Computed values

PBEsol on HSE06 geometries predicts that B on Ga's site next to Ga on As's site in zinc-blende GaAs [F-43m] (charge +1, spin 1/2, about Cs symmetry, nucleus: As with 4 Ga at 2.44 to 2.47 Å, 4.04 Å from the atom with the most spin, mean of 2 alike) (remark: probably depends on the cell's size) has an arsenic-75 quadrupolar coupling constant C_Q of 16.0 MHz and a spin density integrated over the atom's Voronoi cell of 0.063 electrons.